Computed values

When the CaCuP4O12(001) surface in C2/c, #15 (top layer 2 O, then O, from the bulk band edges) is calculated with r²SCAN, the IP is 8.18 eV.
We ran r²SCAN on the RbH2PO2(100) surface in Pnma, #62 (top layer H, then RbPO2, from the bulk band edges) and found that its IP is 6.14 eV.
We ran HSE on the (101) surface of T-La2CuO4 in I4/mmm (ending in CuO over O, from the bulk band edges) and found that its IP is 5.08 eV.
We ran HSE on the (01-15) surface of Hf2Ru3Sb2 in R3m (ending in Hf over Ru and Sb, from the bulk band edges) and found that its IP is 3.47 eV.
When the CsSmMnSe3(010) surface in Cmcm, #63 (top layer Cs, then 2 Se, from the bulk band edges) is calculated with r2SCAN+rVV10 (remark: 4f levels left out), the IP is 3.16 eV.
We ran r2SCAN+U on the (0001) surface of Ba3CoSb2O9 in P63/mmc (ending in half a plane of Co over BaO3, from the bulk band edges) and found that its IP is 4.89 eV.
When the C12H8Hg2I4N6(111) surface in P-1, #2 (top layer I (out of C2N2I), then I, Hg, 2 H, H, C2N2 (out of C2N2I) and CN, from the bulk band edges) is calculated with r2SCAN+rVV10, the IP is 6.71 eV.
When the (10-11) surface of Sr6Rh5O15 in R32 (ending in half a plane of O over Sr, from the bulk band edges) is calculated with r²SCAN, the IP is 3.66 eV.
When the (011) face of liberite (Li2BeSiO4) (top layer a half layer of Li, then LiO, from the bulk band edges) is calculated with r²SCAN, the IP is 6.51 eV.
We ran r2SCAN+U on the Ba2MnSi2O7(110) surface in C2/c, #15 (top layer O, then O and BaSi, from the bulk band edges) and found that its IP is 5.18 eV.
When the (01-12) surface of Co2Sn3Te3 in R-3 (ending in half a plane of Sn over Te, from the bulk band edges) is calculated with HSE, the IP is 4.70 eV.
We ran HSE on the GaAlSb2(100) surface in P-4m2, #115 (top layer GaSb, then AlSb, from the bulk band edges) and found that its IP is 5.02 eV.
When the (100) surface of Cs3NiF7 in P4/mbm (ending in Cs over F, from the bulk band edges) is calculated with r2SCAN+U, the IP is 6.06 eV.
We ran HSE on the NH4AsO2(10-2) surface in P21/c, #14 (top layer H, then N, from the bulk band edges) and found that its IP is 5.36 eV.
When the beta-MgMoO4(001) surface (top layer 2 O, then Mg (out of MgO) and 2 O, from the bulk band edges) is calculated with r²SCAN, the IP is 7.91 eV.
When the (010) surface of Ba2AlS4 in P-1 (ending in Ba over Ba and 3 S, from the bulk band edges) is calculated with HSE, the IP is 4.89 eV.
When the (001) surface of Sr2MnMoO6 in I4/m (ending in MnMoO4 over O, from the bulk band edges) is calculated with r2SCAN+U, the IP is 4.87 eV.
When the Ba4Nb2O9(10-14) surface in P63/m, #176 (top layer 3 O, then NbO2, from the bulk band edges) is calculated with HSE, the IP is 5.87 eV.
We ran HSE on the delafossite YCuO2(01-15) surface in R-3m, #166 (top layer a half layer of Cu, then YO2, from the bulk band edges) and found that its IP is 5.10 eV.
We ran HSE on the BaMg2Sb2(10-10) surface in P-3m1, #164 (top layer a half layer of Ba, then MgSb, from the bulk band edges) and found that its IP is 3.18 eV.
We ran r²SCAN on the Ba3B6O11F2(001) surface in P21, #4 (top layer BaO, then BO, from the bulk band edges) and found that its IP is 5.59 eV.
We ran r²SCAN on the (110) surface of CuGaTeS in Cc (ending in Te over Ga, from the bulk band edges) and found that its IP is 4.91 eV.
We ran r²SCAN on the (101) surface of Ag2GaBSe4 in I-4 (ending in Se over B, from the bulk band edges) and found that its IP is 5.80 eV.
We ran HSE on the double perovskite Ca3WO6(001) surface (top layer O, then Ca, from the bulk band edges) and found that its IP is 6.07 eV.